First-principles data

r2SCAN+rVV10 run on Tl2PtI4 (P4/mmm) finished: valence-band hole effective mass within the ab plane = 0.71 m_e, c-axis hole mass m_h,c = 0.35 m_e
r2SCAN+rVV10 run on LaSr2RbBr8 (#10) finished: hole mass 21° off the a-axis = 2.3 m_e, m_h* (21° from c*) = 20 m_e, hole effective mass along [010] = 40 m_e
r2SCAN run on BaSiO3 (P-1) finished: hole mass 3° off [110] = 2.0 m_e, hole mass 7° off [1−10] = 19 m_e, m_h* (6° from c*) = 42 m_e
r2SCAN+U run on Sr2SnVO6 (P21/c) finished: hole eff. mass (14° from bc-plane normal) = 7.9 m_e, hole effective mass along [010] = 8.0 m_e, hole effective mass at 14 degrees from the crystallographic c direction = 15 m_e
r2SCAN+U run on AlGaCoO4 (#76) finished: valence-band hole effective mass within the ab plane = 39 m_e, c-axis hole mass m_h,c = 24 m_e
r2SCAN+U run on MoK2F6 (#164) finished: valence-band hole effective mass within the ab plane = 8.6 m_e, c-axis hole mass m_h,c = 14 m_e
r2SCAN run on LiAgSnCl6 (P-31c) finished: valence-band hole effective mass within the ab plane = 1.6 m_e, c-axis hole mass m_h,c = 1.1 m_e
r2SCAN run on K3ScU2O9 (P-3m1) finished: valence-band hole effective mass within the ab plane = 2.2 m_e, c-axis hole mass m_h,c = 1.4 m_e